DFT results

Crystal; Symmetry; Case; Method; Volume [Å³ per atom]
HfSn3S3Se5; Pm; -2.25% biaxial strain in the (001) plane; PBE+D3(BJ); 24